First-principles data

Q: What does DFT (r2SCAN) give for B2 RuSc(110) surface [#221] (RuSc-terminated, with RuSc beneath)?
A: The surface relaxation Δz of the outer Sc atoms (relative to the slab center, outward positive) is -0.04 angstrom and the surface relaxation Δz of the outer Ru atoms (relative to the slab center, outward positive) is -0.05 angstrom.

Task: estimate the DFT (r2SCAN) result for divanadium carbide(100) surface [#62] (V-terminated, with C beneath).
Answer: surface relaxation Δz of the outer V atoms (relative to the slab center, outward positive) -0.20 angstrom

Q: What does DFT (r2SCAN) give for the (010) surface of Gd2WO6 [P212121] (ending in Gd over O)?
A: The surface relaxation Δz of the outer Gd atoms (relative to the slab center, outward positive) is -1.32 angstrom.

Q: What does DFT (r2SCAN) give for calcium zirconate(10-11) surface [#167] (terminated by half a plane of CaO, with O beneath)?
A: The surface relaxation Δz of the outer Ca atoms (relative to the slab center, outward positive) is -0.12 angstrom and the surface relaxation Δz of the outer O atoms (relative to the slab center, outward positive) is -0.39 angstrom.

Q: What does DFT (r2SCAN) give for the (110) surface of La5Ru3Al2 [I213] (ending in half a plane of LaRu over La)?
A: The surface relaxation Δz of the outer La atoms (relative to the slab center, outward positive) is 0.04 angstrom and the surface relaxation Δz of the outer Ru atoms (relative to the slab center, outward positive) is -0.66 angstrom.

Q: What does r2SCAN+U give for manganese(III) hydrogen pyrophosphate(001) surface [#14] (Mn-terminated, with HO<sub>4</sub> beneath)?
A: The surface relaxation Δz of the outer Mn atoms (relative to the slab center, outward positive) is -1.24 angstrom.

Q: What does DFT (r2SCAN) give for Ca<sub>4</sub>Pd<sub>4</sub>Si<sub>3</sub>(001) surface [#15] (terminated by half a plane of Si, with CaPd beneath)?
A: The surface relaxation Δz of the outer Si atoms (relative to the slab center, outward positive) is -0.29 angstrom.

Q: What does DFT (r2SCAN) give for Ge<sub>6</sub>Y<sub>5</sub>(001) surface [#65] (terminated by half a plane of Y<sub>2</sub>Ge<sub>4</sub>, with Y<sub>3</sub>Ge<sub>2</sub> beneath)?
A: The surface relaxation Δz of the outer Ge atoms (relative to the slab center, outward positive) is -0.18 angstrom and the surface relaxation Δz of the outer Y atoms (relative to the slab center, outward positive) is -0.21 angstrom.

Task: estimate the DFT (r2SCAN) result for alpha-hafnium oxide phosphate(10-1) surface [#12] (HfO<sub>3</sub>-terminated, with O beneath).
Answer: surface relaxation Δz of the outer Hf atoms (relative to the slab center, outward positive) -0.38 angstrom

Q: What does DFT (r2SCAN) give for alpha-bismuth niobate(010) surface (terminated by half a plane of Bi, with O beneath)?
A: The surface relaxation Δz of the outer Bi atoms (relative to the slab center, outward positive) is -0.69 angstrom.

Q: What does r2SCAN+rVV10 give for indium monotelluride(210) surface [#221] (terminated by half a plane of In, with Te beneath)?
A: The surface relaxation Δz of the outer In atoms (relative to the slab center, outward positive) is -1.33 angstrom.

Task: estimate the r2SCAN+rVV10 result for C<sub>10</sub>H<sub>4</sub>O<sub>4</sub>Pb(101) surface [#2] (PbO-terminated, with PbH<sub>8</sub>C<sub>19</sub>O<sub>5</sub> beneath).
Answer: surface relaxation Δz of the outer Pb atoms (relative to the slab center, outward positive) -0.08 angstrom and surface relaxation Δz of the outer O atoms (relative to the slab center, outward positive) -0.03 angstrom